Calculated properties

Ba5Ge2Bi (Fmmm), As incorporated on the Ge sublattice (As_Ge), 1 in every 8 substituted | HSE06 hybrid DFT | substitution energy E_sub: -1.39 eV
IrRu3 (P63/mmc), (10-10) face, 9.3 Å thick film | HISS | work function φ: 5.10 eV
GaMn3Hf2 (P63/mmc), (10-10) face, 8.5 Å thick film | HSE06 hybrid DFT | DOS near E_F (about ±0.2 eV): 0.459 states/eV per atom | spin polarization around the Fermi energy: -14.50 % | maximum local spin moment: 4.321 μB
AlZnPt2Co2Hf2 (P-4m2) | DFT (PBEsol) | DOS near E_F (about ±0.4 eV): 0.602 states/eV per atom | spin polarization around the Fermi energy: -10.36 % | maximum local spin moment: 1.002 μB
Ti3CrAl2C2 (P3m1), neutral Al vacancy (next to 6 Al, 3 Cr and 3 Ti), 32-atom cell, from the pure elements | HSE06 hybrid DFT (remark: doubtful: it includes the strain energy of another functional's geometry) | E_form: 0.60 eV
Ag4CuNi6Ir (Imm2) | DFT (PBEsol) | computed E_g: 0.00 eV
PtSi, slab model of the (110) surface, ~8 Å thick | r2SCAN meta-GGA | computed E_g: 0.00 eV
SnGeSi5C (I-4) | r2SCAN meta-GGA | elastic stiffness coefficient c33: 166.5 GPa | elastic stiffness coefficient c44: 92.21 GPa | ΔH_mix relative to Ge2Si5C (I-4) and Sn2Si5C (I-4): -15.38 meV per atom | ν_VRH: 0.209 | longitudinal wave velocity of the polycrystalline aggregate: 7.264 km s⁻¹ | v_t (polycrystal): 4.404 km s⁻¹